Simulation summary

Task: estimate the RPBE//rev-vdW-DF2 result for the reaction SiCl2OC(CH3)(CHC(CH3)(O))* → SiClOC(CH3)(CHC(CH3)(O))* + Cl* on Si-terminated CoSi2(111) (remark: not checked against measurements).
Answer: energy of reaction with all species adsorbed separately 0.10 eV

Q: What does rev-vdW-DF2//r²SCAN+rVV10 give for the reaction MoO2Cl2 → MoO2Cl* + Cl* at a full inhibitor layer of aniline (bound by aniline → C6H6N* + ½ H2; 2.6 per nm²) on bare (110) face of molybdenum (1.54 nm² surface unit cell) (remark: not checked against measurements)?
A: The energy of the adsorbed products relative to the separated reactants is -0.27 eV.

Task: estimate the optB88-vdW//rev-vdW-DF2 result for cyclo[CCCH2CHCHCCH2CH]* → cyclo[CCCH2CHCHCCHCH]* + H* on Rh(111) (remark: not checked against measurements).
Answer: energy of reaction with all species adsorbed separately -0.18 eV

Task: estimate the rev-vdW-DF2 result for the reaction Al(iPr-amd)Cl* → AlCl* + iPr-amd* on Al/Ni-terminated NiAl(110) (iPr-amd: N,N'-diisopropylacetamidinate) (remark: this method puts whole depositions too far uphill).
Answer: energy of reaction with all species adsorbed separately 0.61 eV

Q: What does r²SCAN+rVV10 give for the reaction Si-N + HF → Si-F + H-N of one molecule with one Si-N bond in amorphous phase of Si3N4 (for cleavage of one 1.66 Å bond selected for a low transition-state energy, where the attacked Si has 4 N neighbors and the departing N has 3 Si neighbors, with angles of 113° and 121° to the bond at that N) (remark: this method missed its lab check on reaction energies; a learned potential made the glass; the attacked bond doesn't fully break)?
A: The product-state energy with the free molecule plus empty glass as the zero of energy (negative = more stable) is -1.75 eV.

Q: What does r²SCAN+rVV10//rev-vdW-DF2 give for C2H5* → CH3* + CH2* on Ni-terminated δ-Ni2Si(100) (lattice parameters b < a < c) (remark: not checked against measurements)?
A: The energy of reaction with all species adsorbed separately is 0.32 eV.

Task: estimate the HSE06-D3(BJ)//r²SCAN+rVV10 result for the reaction Ru(EtCp)2 → C14H17Ru* + H* (by C-H scission; Ru(EtCp)2 = bis(ethylcyclopentadienyl)ruthenium) on amorphous MoO3 with 4.1 OH per nm² (a model of molybdenum's native oxide) (1.46 nm² cell) (remark: not checked against measurements; its electronic state is in doubt; one patch of a glass that a learned potential made).
Answer: energy of the adsorbed products relative to the separated reactants -1.79 eV

Q: What does r²SCAN+rVV10//rev-vdW-DF2 give for the reaction SiBrI* → SiI* + Br* on Si-terminated tetragonal MoSi2(112) (remark: not checked against measurements; the surface itself rearranges)?
A: The energy of reaction with all species adsorbed separately is -0.37 eV.

Task: estimate the r²SCAN+rVV10//rev-vdW-DF2 result for CH2CCH* + O* → CHCCH* + OH* on Ru(10-11) (remark: not checked against measurements).
Answer: energy of reaction with all species adsorbed separately 0.11 eV

Task: estimate the RPBE//rev-vdW-DF2 result for the reaction SiH2Cl2* → SiH2Cl* + Cl* on Si-terminated NbSi2(10-12) (remark: not checked against measurements).
Answer: energy of reaction with all species adsorbed separately -0.60 eV

Task: estimate the r²SCAN+rVV10 result for the reaction O-H* + MoO2Cl2 → O-MoO2Cl* + HCl at a full inhibitor layer of butanoic acid (bound by nPrCOOH + OH* → C4H7O2* + H2O; 3.4 per nm²) on a-SiO2 slab with 4.1 surface OH per nm² (1.45 nm² surface unit cell) (remark: not checked against measurements; one patch of a glass that a learned potential made; the slab has a lower form).
Answer: energy of the adsorbed products relative to the separated reactants 0.69 eV

Q: What does RPBE//rev-vdW-DF2 give for the TiI4* → TiI3* + I* step on the Al-terminated γ-TiAl(110) slab (remark: this method puts whole depositions too far uphill; may include the slab's own magnetism; an adsorbed state has a lower form, perhaps behind a barrier)?
A: The energy of reaction with all species adsorbed separately is -1.08 eV.

Task: estimate the optB88-vdW//r²SCAN+rVV10 result for the reaction MoO2(acac)2 → MoO(acac)2* + O* (with further changes of bonds; MoO2(acac)2 = bis(acetylacetonato)dioxomolybdenum) on bare TiSi2(001) in the C54 phase (1.57 nm² surface unit cell) (remark: not checked against measurements; its electronic state is in doubt; other bonds change too; the slab has a lower form).
Answer: energy of the adsorbed products relative to the separated reactants -5.99 eV

Q: What does optB88-vdW//rev-vdW-DF2 give for CH2NH2* → CH2* + NH2* on Al/Co-terminated CoAl(110) (remark: not checked against measurements)?
A: The energy of reaction with all species adsorbed separately is -0.29 eV.

Q: What does HSE06-D3(BJ)//r²SCAN+rVV10 with a CCSD(T) cluster correction give for the etch step (*Ge)(*Si)(*SiH)SiH + H(g) → (*Ge)(*SiH)SiH2 + *Si• (H• breaking the Si-Si back bond; Ge in place of one of the site's Si neighbours) on Si(100)-(2×1):H with one H on each dimer atom (surface unit cell of 1.18 nm²) (remark: not checked against measurements)?
A: The ΔE_rxn (separated reactants → product) is -0.93 eV.

Task: estimate the RPBE//r²SCAN+rVV10 result for the reaction BuCCH → C6H9* + H* (by C-H scission, on the surface's metal atoms; BuCCH = 1-hexyne) on clean TiN (100) facet (1.16 nm² surface unit cell) (remark: not checked against measurements).
Answer: reaction energy to the adsorbed products relative to the separated reactants (annealed surface) 0.78 eV